First-principles data

1. chlorine substituting for oxygen in amorphous InGaZnO4 generated with a cooling rate of 270 K/ps, at an O site originally bonded to Ga at 1.87 Å, Zn at 2.03 Å, Zn at 2.05 Å, In at 2.26 Å: DD-PBE0 (remark: a learned potential made the glass; not checked against measurements; one site in one model; includes a lasting rearrangement of the glass) energy change on filling the oxygen vacancy from ½Cl2 (charge 0 before and +1 after, Fermi level at the conduction band edge, negative if favourable) -1.57 eV, energy change on filling the oxygen vacancy from ½Cl2 (charge +2 before and +1 after, Fermi level at the conduction band edge, negative if favourable) -1.92 eV